Relaxed structures from a DFT study of the ligand transfer F* + TiCl4 → Cl* + TiFCl3, which hands Cl to the added Zr atom (originally bonded to 6 F; already with 2 Cl in place of as many F) on β-ZrF4(100) with one added ZrF4 unit

They can include metastable forms and reference structures, such as a clean host or a free molecule. Learned potentials proposed many of the starting structures, and made any amorphous part.

A slab (Cl2F130Zr33), relaxed in r2SCAN+rVV10 with the first 54 atoms held:
165
Lattice="12.5928 0 0 3.1541 12.1914 0 0 0 30" pbc="T T F"
F 8.293 0.229 6.013
F 3.203 1.425 6
F 3.574 6.325 6.014
F 11.076 7.521 6
F 10.513 4.226 6.604
F 6.764 6.041 6.618
F 5.794 10.322 6.604
F 14.638 12.137 6.618
F 1.495 4.386 6.896
F 9.369 10.482 6.896
F 5.878 0.895 7.079
F 13.751 6.991 7.079
F 4.005 3.724 7.285
F 11.879 9.819 7.285
Zr 4.113 1.719 7.613
Zr 2.83 5.574 7.57
Zr 11.987 7.815 7.613
Zr 10.704 11.67 7.57
F 10.845 2.102 8.087
F 6.126 8.197 8.088
F 8.74 5.354 8.188
F 4.021 11.45 8.188
F 11.486 5.972 8.32
F 6.767 12.068 8.32
F 4.787 5.819 8.4
F 12.66 11.915 8.4
Zr 11.532 0.152 8.48
Zr 10.416 4.125 8.471
Zr 6.812 6.248 8.48
Zr 5.697 10.221 8.471
F 7.436 0.999 9.049
F 2.662 2.151 9
F 2.717 7.094 9.049
F 10.536 8.247 9.001
F 0.376 1.393 9.327
F 5.309 2.244 9.284
F 8.855 3.015 9.265
F 12.305 3.808 9.312
F 6.688 4.335 9.289
F 8.249 7.488 9.327
F 13.182 8.34 9.285
F 4.135 9.111 9.265
F 7.586 9.904 9.312
F 14.561 10.431 9.289
F 2.225 4.56 9.396
F 10.1 10.656 9.396
F 10.72 0.757 10.428
Zr 7.088 2.545 10.386
Zr 1.327 2.974 10.4
F 10.132 5.055 10.414
F 6.001 6.853 10.428
Zr 2.369 8.641 10.386
Zr 9.201 9.069 10.4
F 5.413 11.15 10.414
F 14.054 7.055 11.427
F 11.028 9.436 11.401
F 6.186 0.982 11.454
F 1.844 1.196 11.456
F 8.639 1.622 11.486
F 3.1 3.365 11.492
F 8.04 4.023 11.467
F 9.712 7.303 11.457
F 3.922 7.736 11.509
F 3.324 10.138 11.476
F 8.676 10.733 11.541
F 12.29 2.455 11.566
F 5.621 3.497 11.556
F 13.41 4.636 11.557
F 7.548 8.557 11.55
F 13.519 9.577 11.574
F 12.232 0.097 12.347
Zr 9.381 5.384 12.331
F 7.49 6.166 12.292
Zr 10.61 1.466 12.366
F 10.303 3.482 12.367
Zr 5.889 7.558 12.367
F 5.585 9.597 12.42
Zr 4.673 11.488 12.351
F 5.089 5.703 12.82
F 11.389 5.683 12.774
F 6.681 11.816 12.768
F 13.008 11.78 12.78
F 10.6 11.348 12.969
Zr 12.144 9.925 13.116
F 4.628 1.796 13.206
Zr 4.302 3.809 13.177
F 2.685 5.185 13.213
Zr 13.393 5.993 13.172
F 12.439 7.893 13.191
Zr 8.699 12.095 13.173
F 2.216 7.456 13.826
F 10.407 9.036 13.817
F 9.351 6.717 13.949
F 1.499 0.61 13.993
F 9.293 1.799 13.974
F 2.612 2.803 13.969
F 13.051 4.026 14.039
F 8.659 4.326 14.012
F 7.142 7.876 14.018
F 4.637 7.952 14.046
F 8.348 10.214 14.028
F 6.917 1.229 14.061
F 11.801 1.836 14.088
F 6.265 3.632 14.056
F 13.974 9.766 14.149
F 3.871 10.407 14.069
Zr 0.978 2.309 15.133
F 4.18 4.437 15.131
F 12.874 6.258 15.11
Zr 8.885 8.404 15.082
Zr 3.045 8.798 15.107
F 11.847 10.846 15.071
F 4.921 0.225 15.167
Zr 7.853 2.756 15.152
F 10.756 7.662 15.788
F 9.626 3.141 16.134
F 3.519 6.909 16.064
F 7.239 9.19 16.097
F 8.274 0.923 16.25
F 2.68 1.431 16.207
F 1.92 3.807 16.241
F 14.03 8.204 16.224
F 0.233 0.689 16.255
F 6.133 2.303 16.322
F 9.701 9.966 16.253
F 7.501 4.391 16.43
F 15.035 10.431 16.415
F 12.165 3.071 16.491
F 8.355 6.964 16.469
F 4.608 9.155 16.487
Zr 11.182 11.182 17.007
Zr 4.551 1.196 17.066
Zr 3.352 5.112 17.052
F 5.43 5.487 17.138
Zr 12.367 7.235 17.123
F 12.148 9.411 17.087
F 6.852 11.484 17.224
F 11.455 5.413 17.268
F 14.07 5.922 17.356
F 6.301 0.002 17.491
F 4.064 3.176 17.474
F 13.074 11.762 17.667
Zr 6.114 9.693 17.841
Zr 15.164 11.812 17.897
Zr 10.713 3.5 17.986
Zr 7.315 5.813 17.979
F 6.238 7.619 17.995
F 4.503 11.199 18.024
F 10.561 7.74 18.215
F 9.187 4.947 18.25
F 8.087 9.516 18.443
F 11.728 1.519 18.453
F 9.306 2.369 18.628
F 13.04 7.678 18.83
F 4.387 1.08 18.936
F 3.508 5.377 18.904
F 10.656 10.351 18.873
F 6.697 4.797 19.424
F 8.293 7.117 19.403
F 11.633 3.987 19.557
F 14.928 10.965 19.554
F 5.675 9.57 19.664
Zr 9.579 8.712 19.773
Cl 10.954 7.608 21.289
Cl 8.559 10.098 21.366

A slab (Cl6F130TiZr33), relaxed in r2SCAN+rVV10 with the first 54 atoms held:
170
Lattice="12.5928 0 0 3.1541 12.1914 0 0 0 30" pbc="T T F"
F 8.293 0.229 6.013
F 3.203 1.425 6
F 3.574 6.325 6.014
F 11.076 7.521 6
F 10.513 4.226 6.604
F 6.764 6.041 6.618
F 5.794 10.322 6.604
F 14.638 12.137 6.618
F 1.495 4.386 6.896
F 9.369 10.482 6.896
F 5.878 0.895 7.079
F 13.751 6.991 7.079
F 4.005 3.724 7.285
F 11.879 9.819 7.285
Zr 4.113 1.719 7.613
Zr 2.83 5.574 7.57
Zr 11.987 7.815 7.613
Zr 10.704 11.67 7.57
F 10.845 2.102 8.087
F 6.126 8.197 8.088
F 8.74 5.354 8.188
F 4.021 11.45 8.188
F 11.486 5.972 8.32
F 6.767 12.068 8.32
F 4.787 5.819 8.4
F 12.66 11.915 8.4
Zr 11.532 0.152 8.48
Zr 10.416 4.125 8.471
Zr 6.812 6.248 8.48
Zr 5.697 10.221 8.471
F 7.436 0.999 9.049
F 2.662 2.151 9
F 2.717 7.094 9.049
F 10.536 8.247 9.001
F 0.376 1.393 9.327
F 5.309 2.244 9.284
F 8.855 3.015 9.265
F 12.305 3.808 9.312
F 6.688 4.335 9.289
F 8.249 7.488 9.327
F 13.182 8.34 9.285
F 4.135 9.111 9.265
F 7.586 9.904 9.312
F 14.561 10.431 9.289
F 2.225 4.56 9.396
F 10.1 10.656 9.396
F 10.72 0.757 10.428
Zr 7.088 2.545 10.386
Zr 1.327 2.974 10.4
F 10.132 5.055 10.414
F 6.001 6.853 10.428
Zr 2.369 8.641 10.386
Zr 9.201 9.069 10.4
F 5.413 11.15 10.414
F 14.076 7.039 11.427
F 9.707 7.287 11.441
F 6.194 0.983 11.462
F 1.834 1.193 11.457
F 8.64 1.629 11.484
F 3.088 3.355 11.509
F 8.034 4.031 11.471
F 3.922 7.744 11.506
F 10.99 9.411 11.452
F 3.314 10.151 11.466
F 8.654 10.752 11.513
F 12.285 2.459 11.565
F 5.612 3.49 11.551
F 13.406 4.636 11.568
F 7.559 8.554 11.558
F 13.508 9.574 11.556
Zr 9.383 5.388 12.337
F 7.488 6.17 12.32
Zr 4.667 11.485 12.349
F 12.223 0.104 12.368
Zr 10.605 1.469 12.365
F 10.295 3.484 12.371
Zr 5.893 7.557 12.363
F 5.582 9.591 12.4
F 12.993 11.784 12.741
F 5.081 5.696 12.793
F 11.392 5.672 12.788
F 6.669 11.808 12.774
F 10.579 11.306 12.97
F 12.458 7.88 13.139
Zr 12.164 9.926 13.134
F 4.631 1.793 13.213
Zr 4.308 3.809 13.189
F 2.681 5.171 13.216
Zr 13.399 6 13.171
Zr 8.693 12.081 13.164
F 9.374 6.768 13.924
F 2.218 7.424 13.858
F 1.487 0.619 13.998
F 9.286 1.801 13.974
F 2.625 2.801 14.013
F 6.283 3.632 14.029
F 8.666 4.353 14.035
F 4.639 7.927 14.026
F 7.115 7.9 14.036
F 10.538 9.013 14.008
F 8.376 10.15 13.972
F 3.879 10.398 14.041
F 6.912 1.19 14.077
F 11.803 1.87 14.092
F 13.06 4.058 14.082
F 13.993 9.748 14.13
F 11.909 10.966 15.024
F 4.843 0.159 15.137
Zr 0.974 2.307 15.14
F 4.204 4.477 15.133
F 12.773 6.324 15.13
Zr 8.85 8.398 15.111
Zr 3.103 8.785 15.124
Zr 7.843 2.759 15.157
F 10.601 7.563 16.024
F 9.637 3.166 16.136
F 3.551 6.914 16.081
F 12.744 0.639 16.236
F 2.585 1.406 16.249
F 6.063 2.264 16.229
F 1.907 3.862 16.233
F 14.042 8.198 16.173
F 7.303 9.19 16.213
F 9.693 10.012 16.19
F 8.256 1.001 16.284
F 8.207 6.852 16.34
F 4.716 9.258 16.394
F 15.061 10.412 16.373
F 12.191 3.028 16.545
F 7.44 4.314 16.492
F 12.1 9.381 16.913
Zr 11.166 11.215 16.941
Zr 4.511 1.154 17.038
Zr 3.351 5.104 17.089
Zr 12.396 7.257 17.081
F 11.543 5.419 17.339
F 5.388 5.492 17.289
F 6.774 11.447 17.27
F 6.261 0.014 17.415
F 4.057 3.14 17.369
F 14.063 5.994 17.412
F 13.088 11.787 17.531
Zr 15.149 11.763 17.862
Zr 10.732 3.478 18
Zr 7.355 5.796 18.007
Zr 6.124 9.651 17.989
F 6.289 7.617 18.077
F 9.228 4.897 18.211
F 4.429 11.17 18.189
F 11.775 1.423 18.523
F 10.939 7.698 18.531
F 9.363 2.308 18.637
F 8.181 9.475 18.557
F 13.385 8.069 18.678
F 10.686 10.415 18.721
F 4.394 1.096 18.911
F 3.322 5.015 18.961
Cl 3.626 8.179 19
F 8.448 7.117 19.165
F 14.563 10.577 19.312
F 6.781 4.821 19.501
F 11.66 3.925 19.578
F 6.017 9.93 19.84
Zr 9.708 8.736 19.899
Ti 14.344 8.592 20.38
Cl 12.242 9.466 20.942
Cl 14.107 6.602 21.191
Cl 8.94 10.415 21.331
Cl 9.968 7.136 21.593
Cl 2.84 9.581 21.991

A slab (Cl6F130TiZr33), relaxed in r2SCAN+rVV10 with the first 54 atoms held:
170
Lattice="12.5928 0 0 3.1541 12.1914 0 0 0 30" pbc="T T F"
F 8.293 0.229 6.013
F 3.203 1.425 6
F 3.574 6.325 6.014
F 11.076 7.521 6
F 10.513 4.226 6.604
F 6.764 6.041 6.618
F 5.794 10.322 6.604
F 14.638 12.137 6.618
F 1.495 4.386 6.896
F 9.369 10.482 6.896
F 5.878 0.895 7.079
F 13.751 6.991 7.079
F 4.005 3.724 7.285
F 11.879 9.819 7.285
Zr 4.113 1.719 7.613
Zr 2.83 5.574 7.57
Zr 11.987 7.815 7.613
Zr 10.704 11.67 7.57
F 10.845 2.102 8.087
F 6.126 8.197 8.088
F 8.74 5.354 8.188
F 4.021 11.45 8.188
F 11.486 5.972 8.32
F 6.767 12.068 8.32
F 4.787 5.819 8.4
F 12.66 11.915 8.4
Zr 11.532 0.152 8.48
Zr 10.416 4.125 8.471
Zr 6.812 6.248 8.48
Zr 5.697 10.221 8.471
F 7.436 0.999 9.049
F 2.662 2.151 9
F 2.717 7.094 9.049
F 10.536 8.247 9.001
F 0.376 1.393 9.327
F 5.309 2.244 9.284
F 8.855 3.015 9.265
F 12.305 3.808 9.312
F 6.688 4.335 9.289
F 8.249 7.488 9.327
F 13.182 8.34 9.285
F 4.135 9.111 9.265
F 7.586 9.904 9.312
F 14.561 10.431 9.289
F 2.225 4.56 9.396
F 10.1 10.656 9.396
F 10.72 0.757 10.428
Zr 7.088 2.545 10.386
Zr 1.327 2.974 10.4
F 10.132 5.055 10.414
F 6.001 6.853 10.428
Zr 2.369 8.641 10.386
Zr 9.201 9.069 10.4
F 5.413 11.15 10.414
F 14.075 7.039 11.427
F 9.707 7.287 11.441
F 6.194 0.983 11.463
F 1.835 1.194 11.457
F 8.64 1.629 11.484
F 3.088 3.355 11.509
F 8.034 4.031 11.472
F 3.922 7.744 11.506
F 10.99 9.41 11.452
F 3.314 10.151 11.466
F 8.653 10.752 11.513
F 12.285 2.46 11.565
F 5.612 3.49 11.551
F 13.406 4.636 11.569
F 7.559 8.554 11.558
F 13.508 9.574 11.557
Zr 9.383 5.388 12.337
F 7.488 6.17 12.321
Zr 4.667 11.485 12.349
F 12.224 0.104 12.367
Zr 10.605 1.469 12.365
F 10.295 3.484 12.372
Zr 5.893 7.557 12.363
F 5.582 9.591 12.4
F 12.993 11.784 12.741
F 5.081 5.696 12.793
F 11.392 5.672 12.788
F 6.669 11.807 12.775
F 10.579 11.306 12.969
F 12.458 7.88 13.141
Zr 12.164 9.926 13.134
F 4.631 1.793 13.213
Zr 4.308 3.809 13.189
F 2.681 5.17 13.217
Zr 13.399 6 13.171
Zr 8.693 12.08 13.164
F 9.375 6.768 13.925
F 2.219 7.425 13.857
F 1.487 0.62 13.998
F 9.286 1.801 13.974
F 2.626 2.801 14.014
F 6.283 3.63 14.029
F 8.666 4.353 14.036
F 4.639 7.927 14.025
F 7.116 7.901 14.036
F 10.538 9.013 14.009
F 8.376 10.151 13.973
F 3.878 10.399 14.04
F 6.911 1.187 14.079
F 11.802 1.87 14.092
F 13.06 4.057 14.081
F 13.992 9.749 14.13
F 11.908 10.967 15.024
F 4.84 0.16 15.137
Zr 0.974 2.307 15.14
F 4.206 4.477 15.134
F 12.775 6.321 15.131
Zr 8.85 8.397 15.112
Zr 3.103 8.786 15.123
Zr 7.844 2.758 15.157
F 10.603 7.562 16.025
F 9.638 3.164 16.136
F 3.552 6.915 16.08
F 12.742 0.638 16.235
F 6.063 2.263 16.231
F 1.907 3.863 16.233
F 14.042 8.197 16.17
F 7.304 9.189 16.214
F 9.692 10.01 16.191
F 8.257 1.001 16.286
F 2.582 1.407 16.251
F 8.209 6.851 16.34
F 4.717 9.26 16.391
F 15.059 10.411 16.374
F 12.193 3.028 16.545
F 7.442 4.311 16.494
F 12.1 9.382 16.912
Zr 11.166 11.215 16.942
Zr 4.51 1.154 17.038
Zr 3.353 5.105 17.088
Zr 12.397 7.257 17.082
F 11.546 5.419 17.34
F 5.39 5.493 17.287
F 6.772 11.446 17.269
F 6.26 0.013 17.415
F 4.057 3.14 17.37
F 14.065 5.994 17.414
F 13.087 11.786 17.534
Zr 15.149 11.764 17.862
Zr 10.733 3.478 18.001
Zr 7.356 5.796 18.008
Zr 6.121 9.651 17.991
F 6.292 7.616 18.079
F 9.229 4.897 18.213
F 4.428 11.173 18.189
F 11.775 1.424 18.522
F 10.943 7.697 18.533
F 9.364 2.308 18.638
F 8.18 9.475 18.558
F 13.389 8.074 18.675
F 10.687 10.415 18.721
F 4.392 1.095 18.911
F 3.329 5.022 18.96
Cl 3.633 8.191 18.996
F 8.451 7.117 19.166
F 14.566 10.58 19.315
F 6.78 4.824 19.503
F 11.66 3.924 19.579
F 6.019 9.935 19.841
Zr 9.708 8.737 19.898
Ti 14.346 8.599 20.379
Cl 12.245 9.466 20.944
Cl 14.115 6.606 21.185
Cl 8.945 10.417 21.332
Cl 9.966 7.141 21.597
Cl 2.841 9.583 21.993

A slab (Cl6F130TiZr33), relaxed in r2SCAN+rVV10 with the first 54 atoms held:
170
Lattice="12.5928 0 0 3.1541 12.1914 0 0 0 30" pbc="T T F"
F 8.293 0.229 6.013
F 3.203 1.425 6
F 3.574 6.325 6.014
F 11.076 7.521 6
F 10.513 4.226 6.604
F 6.764 6.041 6.618
F 5.794 10.322 6.604
F 14.638 12.137 6.618
F 1.495 4.386 6.896
F 9.369 10.482 6.896
F 5.878 0.895 7.079
F 13.751 6.991 7.079
F 4.005 3.724 7.285
F 11.879 9.819 7.285
Zr 4.113 1.719 7.613
Zr 2.83 5.574 7.57
Zr 11.987 7.815 7.613
Zr 10.704 11.67 7.57
F 10.845 2.102 8.087
F 6.126 8.197 8.088
F 8.74 5.354 8.188
F 4.021 11.45 8.188
F 11.486 5.972 8.32
F 6.767 12.068 8.32
F 4.787 5.819 8.4
F 12.66 11.915 8.4
Zr 11.532 0.152 8.48
Zr 10.416 4.125 8.471
Zr 6.812 6.248 8.48
Zr 5.697 10.221 8.471
F 7.436 0.999 9.049
F 2.662 2.151 9
F 2.717 7.094 9.049
F 10.536 8.247 9.001
F 0.376 1.393 9.327
F 5.309 2.244 9.284
F 8.855 3.015 9.265
F 12.305 3.808 9.312
F 6.688 4.335 9.289
F 8.249 7.488 9.327
F 13.182 8.34 9.285
F 4.135 9.111 9.265
F 7.586 9.904 9.312
F 14.561 10.431 9.289
F 2.225 4.56 9.396
F 10.1 10.656 9.396
F 10.72 0.757 10.428
Zr 7.088 2.545 10.386
Zr 1.327 2.974 10.4
F 10.132 5.055 10.414
F 6.001 6.853 10.428
Zr 2.369 8.641 10.386
Zr 9.201 9.069 10.4
F 5.413 11.15 10.414
F 14.079 7.047 11.436
F 10.997 9.445 11.44
F 6.2 0.982 11.471
F 1.84 1.201 11.461
F 8.643 1.627 11.487
F 3.108 3.349 11.486
F 8.035 4.03 11.464
F 9.716 7.299 11.455
F 3.923 7.738 11.496
F 3.318 10.149 11.454
F 8.682 10.745 11.541
F 12.282 2.464 11.56
F 5.62 3.49 11.561
F 13.409 4.632 11.565
F 7.56 8.558 11.56
F 13.504 9.587 11.55
Zr 9.38 5.388 12.335
F 7.494 6.175 12.3
Zr 4.671 11.484 12.348
F 12.229 0.108 12.351
Zr 10.609 1.467 12.368
F 10.293 3.484 12.38
Zr 5.887 7.559 12.366
F 5.589 9.594 12.399
F 5.097 5.691 12.806
F 11.388 5.671 12.769
F 6.68 11.804 12.788
F 13 11.783 12.781
F 10.595 11.327 13.045
F 12.446 7.885 13.118
Zr 12.16 9.919 13.13
F 4.627 1.787 13.216
Zr 4.3 3.805 13.164
F 2.694 5.175 13.173
Zr 13.393 5.995 13.171
Zr 8.699 12.088 13.187
F 2.194 7.39 13.913
F 10.485 9.01 13.938
F 1.502 0.608 14.002
F 9.3 1.802 13.982
F 2.632 2.809 13.996
F 8.624 4.329 14.011
F 9.353 6.732 13.955
F 4.599 7.937 13.996
F 7.115 7.878 14.04
F 8.365 10.173 14.007
F 3.846 10.407 13.996
F 6.923 1.247 14.059
F 11.823 1.863 14.083
F 6.23 3.635 14.089
F 13.1 4.071 14.095
F 13.998 9.724 14.098
F 4.163 4.515 15.131
F 12.689 6.332 15.084
Zr 8.858 8.407 15.107
Zr 3.072 8.822 15.132
F 11.937 10.826 15.115
F 4.965 0.186 15.186
Zr 0.986 2.286 15.154
Zr 7.849 2.755 15.163
F 10.652 7.61 15.946
F 9.628 3.168 16.106
F 3.593 6.943 16.092
F 7.282 9.208 16.147
F 2.744 1.394 16.218
F 14.009 8.199 16.187
F 4.772 9.336 16.221
F 0.269 0.701 16.301
F 8.315 0.91 16.263
F 6.122 2.286 16.334
F 1.978 3.728 16.287
F 9.736 9.982 16.256
F 15.046 10.505 16.292
F 12.177 3.105 16.46
F 7.466 4.371 16.462
F 8.273 6.936 16.457
Zr 3.366 5.113 17.001
Zr 11.225 11.167 17.029
Zr 4.577 1.167 17.112
F 14.048 5.868 17.115
Zr 12.375 7.203 17.073
F 12.16 9.332 17.123
F 11.498 5.396 17.33
F 5.394 5.459 17.258
F 6.966 11.441 17.309
F 6.36 0.01 17.531
F 4.068 3.228 17.543
F 13.112 11.623 17.761
Zr 6.073 9.678 17.892
Zr 15.232 11.745 17.942
Zr 10.692 3.453 17.973
Zr 7.327 5.805 18.024
F 4.618 11.327 17.979
F 6.211 7.618 18.056
F 9.201 4.959 18.226
F 11.605 1.494 18.296
F 10.796 7.686 18.415
F 8.125 9.407 18.443
F 9.215 2.396 18.584
Cl 3.289 8.865 18.578
F 3.267 5.824 18.838
F 13.355 7.47 18.827
F 10.703 10.317 18.874
F 4.43 1.139 18.981
F 8.313 7.091 19.395
F 6.724 4.782 19.473
F 11.588 3.892 19.571
Zr 9.583 8.716 19.797
F 5.959 9.865 19.754
F 15.118 11.548 19.799
Ti 2.321 7.291 20.276
Cl 13.883 5.527 21.052
Cl 4.254 7.174 21.294
Cl 8.766 10.28 21.327
Cl 10.665 7.443 21.432
Cl 13.987 8.897 21.413

A slab (Cl3F129Zr33), relaxed in r2SCAN+rVV10 with the first 54 atoms held:
165
Lattice="12.5928 0 0 3.1541 12.1914 0 0 0 30" pbc="T T F"
F 8.293 0.229 6.013
F 3.203 1.425 6
F 3.574 6.325 6.014
F 11.076 7.521 6
F 10.513 4.226 6.604
F 6.764 6.041 6.618
F 5.794 10.322 6.604
F 14.638 12.137 6.618
F 1.495 4.386 6.896
F 9.369 10.482 6.896
F 5.878 0.895 7.079
F 13.751 6.991 7.079
F 4.005 3.724 7.285
F 11.879 9.819 7.285
Zr 4.113 1.719 7.613
Zr 2.83 5.574 7.57
Zr 11.987 7.815 7.613
Zr 10.704 11.67 7.57
F 10.845 2.102 8.087
F 6.126 8.197 8.088
F 8.74 5.354 8.188
F 4.021 11.45 8.188
F 11.486 5.972 8.32
F 6.767 12.068 8.32
F 4.787 5.819 8.4
F 12.66 11.915 8.4
Zr 11.532 0.152 8.48
Zr 10.416 4.125 8.471
Zr 6.812 6.248 8.48
Zr 5.697 10.221 8.471
F 7.436 0.999 9.049
F 2.662 2.151 9
F 2.717 7.094 9.049
F 10.536 8.247 9.001
F 0.376 1.393 9.327
F 5.309 2.244 9.284
F 8.855 3.015 9.265
F 12.305 3.808 9.312
F 6.688 4.335 9.289
F 8.249 7.488 9.327
F 13.182 8.34 9.285
F 4.135 9.111 9.265
F 7.586 9.904 9.312
F 14.561 10.431 9.289
F 2.225 4.56 9.396
F 10.1 10.656 9.396
F 10.72 0.757 10.428
Zr 7.088 2.545 10.386
Zr 1.327 2.974 10.4
F 10.132 5.055 10.414
F 6.001 6.853 10.428
Zr 2.369 8.641 10.386
Zr 9.201 9.069 10.4
F 5.413 11.15 10.414
F 14.055 7.056 11.426
F 11.029 9.433 11.4
F 6.188 0.981 11.456
F 1.843 1.196 11.455
F 8.639 1.623 11.486
F 3.097 3.364 11.495
F 8.038 4.026 11.466
F 9.71 7.302 11.456
F 3.922 7.736 11.509
F 3.323 10.138 11.475
F 8.674 10.73 11.543
F 12.289 2.457 11.564
F 5.62 3.498 11.555
F 13.409 4.638 11.554
F 7.547 8.557 11.551
F 13.52 9.577 11.575
F 12.232 0.098 12.347
Zr 9.381 5.383 12.333
F 7.489 6.168 12.299
Zr 10.609 1.466 12.365
F 10.301 3.482 12.366
Zr 5.89 7.559 12.368
F 5.584 9.597 12.421
Zr 4.673 11.488 12.351
F 5.09 5.702 12.82
F 11.388 5.682 12.777
F 6.681 11.815 12.768
F 13.009 11.78 12.78
F 10.6 11.349 12.96
Zr 12.143 9.925 13.116
F 4.632 1.795 13.201
Zr 4.303 3.809 13.178
F 2.685 5.183 13.212
Zr 13.394 5.993 13.17
F 12.438 7.893 13.193
Zr 8.698 12.095 13.174
F 2.218 7.455 13.826
F 10.405 9.039 13.817
F 9.349 6.719 13.948
F 1.499 0.611 13.991
F 9.29 1.797 13.973
F 2.622 2.799 13.979
F 13.056 4.024 14.031
F 8.659 4.324 14.013
F 7.141 7.886 14.025
F 4.638 7.951 14.046
F 8.35 10.219 14.038
F 6.915 1.217 14.075
F 11.8 1.844 14.081
F 6.267 3.625 14.056
F 3.868 10.407 14.068
F 13.97 9.764 14.153
Zr 0.977 2.311 15.131
F 4.185 4.445 15.13
F 12.878 6.252 15.11
Zr 8.887 8.403 15.086
Zr 3.047 8.797 15.107
F 11.84 10.854 15.067
F 4.902 0.229 15.166
Zr 7.854 2.752 15.156
F 10.765 7.659 15.778
F 9.629 3.143 16.134
F 3.527 6.913 16.074
F 7.251 9.196 16.122
F 0.2 0.693 16.23
F 2.663 1.42 16.226
F 1.922 3.811 16.236
F 14.035 8.196 16.222
F 8.282 0.928 16.258
F 6.131 2.299 16.327
F 9.704 9.955 16.266
F 7.502 4.388 16.43
F 15.033 10.422 16.419
F 12.17 3.082 16.489
F 8.369 6.956 16.465
F 4.62 9.163 16.478
Zr 11.186 11.181 17.009
Zr 4.547 1.192 17.068
Zr 3.351 5.111 17.054
Zr 12.369 7.236 17.118
F 12.16 9.412 17.072
F 5.428 5.471 17.151
F 6.867 11.474 17.247
F 11.452 5.419 17.269
F 14.069 5.923 17.36
F 4.056 3.171 17.469
F 9.457 12.189 17.484
F 13.077 11.76 17.674
F 6.251 7.617 17.936
Zr 6.101 9.69 17.853
Zr 15.168 11.818 17.887
Zr 10.717 3.503 17.986
Zr 7.317 5.81 17.975
F 4.518 11.235 17.96
F 10.557 7.757 18.199
F 9.189 4.949 18.252
F 11.734 1.527 18.444
F 8.055 9.531 18.501
F 9.312 2.372 18.63
F 13.027 7.68 18.832
F 4.401 1.085 18.94
F 3.5 5.367 18.908
F 10.67 10.34 18.865
F 6.707 4.808 19.433
F 8.279 7.127 19.393
F 11.639 3.99 19.555
F 14.966 10.987 19.555
Zr 9.589 8.701 19.773
Cl 5.421 9.467 20.084
Cl 10.893 7.482 21.264
Cl 8.738 10.169 21.393
